With r²SCAN+rVV10, we obtain for Rb$_{2}$GeBr$_{2}$F$_{4}$ [I4/mmm] a field gradient Vzz (Rb) of -2.73 ×10²¹ V/m², a field gradient's asymmetry (Rb) of 0.00, a quadrupole coupling size (Rb) of 8.81 MHz, a highest NQR line (Rb) of 4.41 MHz, a field gradient Vzz (Ge) of 6.12 ×10²¹ V/m² and a field gradient's asymmetry (Ge) of 0.00.

Calculations on SrBa$_{3}$Cl$_{4}$F$_{4}$ [P4mm] with DFT (r2SCAN) yield a field gradient Vzz (Sr) of 1.70 ×10²¹ V/m², a field gradient's asymmetry (Sr) of 0.00, a quadrupole coupling size (Sr) of 12.6 MHz and a highest NQR line (Sr) of 2.09 MHz.

Calculations on FeCo$_{16}$NiS$_{16}$ [P4/mmm] with DFT (r2SCAN) yield a field gradient Vzz (Ni) of 0.19 ×10²¹ V/m², a field gradient's asymmetry (Ni) of 0.00, a quadrupole coupling size (Ni) of 0.728 MHz, a highest NQR line (Ni) of 0.364 MHz, a field gradient Vzz (Fe) of 0.13 ×10²¹ V/m² and a field gradient's asymmetry (Fe) of 0.00.

With r²SCAN+rVV10, we obtain for Rb2Pu2HfS6 [C2/m] a field gradient Vzz (Rb) of -5.54 ×10²¹ V/m², a field gradient's asymmetry (Rb) of 0.16, a quadrupole coupling size (Rb) of 17.9 MHz, a highest NQR line (Rb) of 8.98 MHz, a field gradient Vzz (Hf) of -2.34 ×10²¹ V/m² and a field gradient's asymmetry (Hf) of 0.12.

Calculations on Sr2Ru2BP2 [C2/m] with DFT (r2SCAN) yield a field gradient Vzz (Sr) of 3.27 ×10²¹ V/m², a field gradient's asymmetry (Sr) of 0.14, a quadrupole coupling size (Sr) of 24.2 MHz, a highest NQR line (Sr) of 4.02 MHz, a field gradient Vzz (Ru) of 4.17 ×10²¹ V/m² and a field gradient's asymmetry (Ru) of 0.09.

With DFT (r2SCAN), we obtain for MoYB$_{4}$ [Pbam] a field gradient Vzz (Y) of -4.03 ×10²¹ V/m², a field gradient's asymmetry (Y) of 0.53, a field gradient Vzz (Mo) of -2.86 ×10²¹ V/m², a field gradient's asymmetry (Mo) of 0.39, a quadrupole coupling size (Mo) of 1.52 MHz and a highest NQR line (Mo) of 0.444 MHz.

Calculations on Cd(C4H3N2Cl)2(SCN)2 [P-1] with r²SCAN+rVV10 yield a field gradient Vzz (Cl) of 34.8 ×10²¹ V/m², a field gradient's asymmetry (Cl) of 0.17, a quadrupole coupling size (Cl) of 68.7 MHz and a highest NQR line (Cl) of 34.5 MHz.

With DFT (r2SCAN), we obtain for Y$_{5}$Si$_{3}$C [P6$_{3}$/mcm] a field gradient Vzz (Si) of 3.97 ×10²¹ V/m², a field gradient's asymmetry (Si) of 0.24, a field gradient Vzz (C) of -1.16 ×10²¹ V/m² and a field gradient's asymmetry (C) of 0.00.

With DFT (r2SCAN), we obtain for Bi$_{2}$Sc$_{4}$O [I4/mmm] a field gradient Vzz (Bi) of 7.04 ×10²¹ V/m², a field gradient's asymmetry (Bi) of 0.00, a quadrupole coupling size (Bi) of 71.8 MHz, a highest NQR line (Bi) of 12.0 MHz, a field gradient Vzz (O) of 3.13 ×10²¹ V/m² and a field gradient's asymmetry (O) of 0.00.

Calculations on NbTeSe [P3m1] with r²SCAN+rVV10 yield a field gradient Vzz (Nb) of -6.86 ×10²¹ V/m², a field gradient's asymmetry (Nb) of 0.00, a quadrupole coupling size (Nb) of 53.1 MHz, a highest NQR line (Nb) of 8.85 MHz, a field gradient Vzz (Te) of -16.8 ×10²¹ V/m² and a field gradient's asymmetry (Te) of 0.00.

With DFT (r2SCAN), we obtain for NiMn$_{3}$ [P6$_{3}$/mmc] a field gradient Vzz (Mn) of -1.84 ×10²¹ V/m², a field gradient's asymmetry (Mn) of 0.88, a quadrupole coupling size (Mn) of 14.6 MHz, a highest NQR line (Mn) of 3.95 MHz, a field gradient Vzz (Ni) of 4.53 ×10²¹ V/m² and a field gradient's asymmetry (Ni) of 0.32.

Calculations on PdRh$_{6}$Ni$_{2}$ [C2/m] with DFT (r2SCAN) yield a field gradient Vzz (Ni) of 1.02 ×10²¹ V/m², a field gradient's asymmetry (Ni) of 0.11, a quadrupole coupling size (Ni) of 4.01 MHz, a highest NQR line (Ni) of 2.01 MHz, a field gradient Vzz (Pd) of 0.70 ×10²¹ V/m² and a field gradient's asymmetry (Pd) of 0.78.

With DFT (r2SCAN), we obtain for La2Fe2Ge2C [C2/m] a field gradient Vzz (Ge) of 10.9 ×10²¹ V/m², a field gradient's asymmetry (Ge) of 0.57, a quadrupole coupling size (Ge) of 51.5 MHz, a highest NQR line (Ge) of 8.35 MHz, a field gradient Vzz (C) of -2.41 ×10²¹ V/m² and a field gradient's asymmetry (C) of 0.22.

Calculations on Cs4KMg3F12 [Im-3m] with DFT (r2SCAN) yield a field gradient Vzz (Cs) of 4.93 ×10²¹ V/m², a field gradient's asymmetry (Cs) of 0.00, a quadrupole coupling size (Cs) of 0.409 MHz, a highest NQR line (Cs) of 0.088 MHz, a field gradient Vzz (K) of 0.00 ×10²¹ V/m² and a field gradient Vzz (Mg) of -3.95 ×10²¹ V/m².

With r²SCAN+rVV10, we obtain for C$_{12}$H$_{17}$KO [P2$_{1}$] a field gradient Vzz (K) of 3.67 ×10²¹ V/m², a field gradient's asymmetry (K) of 0.43, a quadrupole coupling size (K) of 5.35 MHz, a highest NQR line (K) of 2.75 MHz, a field gradient Vzz (O) of 12.9 ×10²¹ V/m² and a field gradient's asymmetry (O) of 0.89.

Calculations on CsTlSb [P-1] with r²SCAN+rVV10 yield a field gradient Vzz (Cs) of -3.96 ×10²¹ V/m², a field gradient's asymmetry (Cs) of 0.87, a quadrupole coupling size (Cs) of 0.328 MHz, a highest NQR line (Cs) of 0.065 MHz, a field gradient Vzz (Tl) of 16.8 ×10²¹ V/m² and a field gradient's asymmetry (Tl) of 0.81.

With r²SCAN+U, we obtain for MoSn$_{3}$Ba$_{4}$O$_{12}$ [I4/mmm] a field gradient Vzz (Ba) of 1.44 ×10²¹ V/m², a field gradient's asymmetry (Ba) of 0.82, a quadrupole coupling size (Ba) of 8.23 MHz, a highest NQR line (Ba) of 4.55 MHz, a field gradient Vzz (Mo) of -11.4 ×10²¹ V/m² and a field gradient's asymmetry (Mo) of 0.00.

With DFT (r2SCAN), we obtain for Al$_{9}$Fe$_{3}$Ca$_{2}$ [C2/c] a field gradient Vzz (Ca) of -0.76 ×10²¹ V/m², a field gradient's asymmetry (Ca) of 0.56, a quadrupole coupling size (Ca) of 0.750 MHz and a highest NQR line (Ca) of 0.155 MHz.

Calculations on Sc3Ru [Pnma] with DFT (r2SCAN) yield a field gradient Vzz (Ru) of 7.50 ×10²¹ V/m², a field gradient's asymmetry (Ru) of 0.36, a quadrupole coupling size (Ru) of 83.4 MHz and a highest NQR line (Ru) of 24.4 MHz.

Calculations on (H3O)Cl·H2O [P21/c] with r²SCAN+rVV10 yield a field gradient Vzz (Cl) of 3.11 ×10²¹ V/m², a field gradient's asymmetry (Cl) of 0.65, a quadrupole coupling size (Cl) of 6.14 MHz and a highest NQR line (Cl) of 3.28 MHz.

With DFT (r2SCAN), we obtain for quadruple perovskite Sn$_{4}$Cu$_{3}$SrO$_{12}$ a field gradient Vzz (Sr) of 0.00 ×10²¹ V/m², a field gradient Vzz (Cu) of -7.64 ×10²¹ V/m², a field gradient's asymmetry (Cu) of 0.22, a quadrupole coupling size (Cu) of 40.6 MHz, a highest NQR line (Cu) of 20.5 MHz and a field gradient Vzz (Sn) of -0.67 ×10²¹ V/m².

With DFT (r2SCAN), we obtain for AlPd$_{6}$La$_{2}$B [R$\bar{3}$m] a field gradient Vzz (B) of -0.14 ×10²¹ V/m², a field gradient's asymmetry (B) of 0.00, a quadrupole coupling size (B) of 0.138 MHz and a highest NQR line (B) of 0.069 MHz.

With DFT (r2SCAN), we obtain for Ru$_{2}$CoTa [P4/mmm] a field gradient Vzz (Ta) of -1.90 ×10²¹ V/m², a field gradient's asymmetry (Ta) of 0.05, a quadrupole coupling size (Ta) of 146 MHz, a highest NQR line (Ta) of 31.2 MHz, a field gradient Vzz (Co) of 3.14 ×10²¹ V/m² and a field gradient's asymmetry (Co) of 0.08.

With DFT (r2SCAN), we obtain for SnCo$_{10}$B$_{3}$ [Fm$\bar{3}$m] a field gradient Vzz (Sn) of 0.00 ×10²¹ V/m², a field gradient Vzz (B) of 0.19 ×10²¹ V/m², a field gradient's asymmetry (B) of 0.00, a quadrupole coupling size (B) of 0.188 MHz and a highest NQR line (B) of 0.094 MHz.

Calculations on Ti4GeN2 [Cmcm] with DFT (r2SCAN) yield a field gradient Vzz (Ge) of -1.28 ×10²¹ V/m², a field gradient's asymmetry (Ge) of 0.98, a quadrupole coupling size (Ge) of 6.06 MHz, a highest NQR line (Ge) of 0.928 MHz, a field gradient Vzz (N) of -1.15 ×10²¹ V/m² and a field gradient's asymmetry (N) of 0.71.

With r²SCAN+U, we obtain for NiVSbO6 [P-31c] a field gradient Vzz (Ni) of -0.26 ×10²¹ V/m², a field gradient's asymmetry (Ni) of 0.04, a quadrupole coupling size (Ni) of 1.02 MHz, a highest NQR line (Ni) of 0.509 MHz, a field gradient Vzz (V) of 1.79 ×10²¹ V/m² and a field gradient's asymmetry (V) of 0.00.

With DFT (r2SCAN), we obtain for AuPd$_{8}$Fe$_{2}$ [Immm] a field gradient Vzz (Fe) of -1.97 ×10²¹ V/m² and a field gradient's asymmetry (Fe) of 0.47.

With r²SCAN+rVV10, we obtain for MoNb$_{3}$Te$_{8}$ [Pm] a field gradient Vzz (Mo) of -7.41 ×10²¹ V/m², a field gradient's asymmetry (Mo) of 0.21, a quadrupole coupling size (Mo) of 3.94 MHz and a highest NQR line (Mo) of 1.17 MHz.

Calculations on Au$_{2}$RhLa [I4/mmm] with DFT (r2SCAN) yield a field gradient Vzz (La) of -12.0 ×10²¹ V/m², a field gradient's asymmetry (La) of 0.00, a quadrupole coupling size (La) of 59.9 MHz, a highest NQR line (La) of 12.8 MHz, a field gradient Vzz (Rh) of -14.2 ×10²¹ V/m² and a field gradient's asymmetry (Rh) of 0.00.

With DFT (r2SCAN), we obtain for Ti3ZnN [Pm-3m] a field gradient Vzz (Ti) of -8.77 ×10²¹ V/m², a field gradient's asymmetry (Ti) of 0.00, a quadrupole coupling size (Ti) of 52.4 MHz, a highest NQR line (Ti) of 11.2 MHz, a field gradient Vzz (Zn) of 0.00 ×10²¹ V/m² and a field gradient Vzz (N) of 0.00 ×10²¹ V/m².

With r²SCAN+rVV10, we obtain for C16H10CdN6S2 [P-1] a field gradient Vzz (Cd) of 8.62 ×10²¹ V/m², a field gradient's asymmetry (Cd) of 0.17, a field gradient Vzz (S) of 21.3 ×10²¹ V/m², a field gradient's asymmetry (S) of 0.21, a quadrupole coupling size (S) of 35.7 MHz and a highest NQR line (S) of 18.0 MHz.

With DFT (r2SCAN), we obtain for AgCu$_{4}$Sr$_{2}$Ge$_{3}$ [P$\bar{4}$m2] a field gradient Vzz (Sr) of 1.23 ×10²¹ V/m², a field gradient's asymmetry (Sr) of 0.98, a quadrupole coupling size (Sr) of 9.05 MHz, a highest NQR line (Sr) of 1.38 MHz, a field gradient Vzz (Ag) of 9.52 ×10²¹ V/m² and a field gradient's asymmetry (Ag) of 0.00.